DFT results

| Crystal | Symmetry | Case | Theory | Remark | Result |
|---|---|---|---|---|---|
| tetragonal Mn3Si4 | I4/mmm | Zn incorporated on the Si sublattice (next to 8 Mn and 6 Si), 1 out of 20 | DFT-PBEsol | - | mean density of states in a window of roughly ±0.4 eV centred on EF 0.598 states/eV per atom; spin polarization near EF -30.10 %; net spin magnetisation per cell 5.365 μ_B; maximum local spin moment 0.925 μ_B |
| orthorhombic Mg3Sr4 | Cmmm | - | DFT-HSE06 | - | mean density of states in a window of roughly ±0.4 eV centred on EF 0.888 states/eV per atom |
| triclinic Pt2Ru3La8 | P-1 | neutral La-on-Ru antisite defect (7-fold site), 26-atom simulation cell | DFT-r2SCAN | - | mean density of states in a window of roughly ±0.4 eV centred on EF 0.856 states/eV per atom |
| cubic nickel digermanide | Fm-3m | - | EV93 | - | mean density of states in a window of roughly ±0.4 eV centred on EF 0.366 states/eV per atom |
| TaMo3Ge4Si4 | Pm | - | DFT-HSE06 | - | mean density of states in a window of roughly ±0.4 eV centred on EF 0.158 states/eV per atom |
| cubic BiCu4Ag | F-43m | Pd incorporated on the Cu sublattice, 1 out of 16 | DFT-r2SCAN | - | mean density of states in a window of roughly ±0.4 eV centred on EF 0.281 states/eV per atom |
| orthorhombic Ir4Fe2Cr3 | Immm | - | vdW-DF | not the ground state; doubtful | mean density of states in a window of roughly ±0.4 eV centred on EF 1.062 states/eV per atom; spin polarization near EF -9.30 %; maximum local spin moment 2.484 μ_B |
| monoclinic In3Sr7O2 | P2/m | - | MS0 | - | mean density of states in a window of roughly ±0.4 eV centred on EF 0.422 states/eV per atom |
| orthorhombic InZn3Au4 | Pmma | - | DFT-PBEsol | doubtful | mean density of states in a window of roughly ±0.4 eV centred on EF 0.242 states/eV per atom |
| Hf6CN | P-31c | Ti substituting for Hf, 1 in 24 | DFT-HSE06 | - | mean density of states in a window of roughly ±0.4 eV centred on EF 0.518 states/eV per atom |
| tetragonal Ni5MnP | P4/mmm | Cu incorporated on the Ni sublattice (11-fold site), 1 out of 20 | DFT-HSE06 | - | mean density of states in a window of roughly ±0.4 eV centred on EF 0.258 states/eV per atom; spin polarization near EF 3.73 %; net spin magnetisation per cell 23.13 μ_B; maximum local spin moment 4.181 μ_B |
| tetragonal PdTi2ZrO | I4/mcm | Cl incorporated on the O sublattice, 1 out of 6 | DFT-r2SCAN | - | mean density of states in a window of roughly ±0.4 eV centred on EF 0.801 states/eV per atom |
| SrCu2Al3 | Cmcm | neutral Cu-on-Al antisite (8-fold site), 24-atom cell | DFT-PBEsol | - | mean density of states in a window of roughly ±0.4 eV centred on EF 0.326 states/eV per atom |
| orthorhombic InPd4Y2Ge3 | C222 | La incorporated on the Y sublattice, 1 out of 6 | HISS | - | mean density of states in a window of roughly ±0.4 eV centred on EF 0.434 states/eV per atom |
| Heusler InAu2Zr | - | Pt incorporated on the Au sublattice, 1 out of 16 | AM05 | - | mean density of states in a window of roughly ±0.4 eV centred on EF 0.328 states/eV per atom |
| tetragonal Pd14FeTa | P4/mmm | In incorporated on the Pd sublattice (site 4 of 5), 1 out of 28 | DFT-HSE06 | - | mean density of states in a window of roughly ±0.4 eV centred on EF 0.452 states/eV per atom; spin polarization near EF -16.30 %; net spin magnetisation per cell 8.889 μ_B; maximum local spin moment 3.828 μ_B |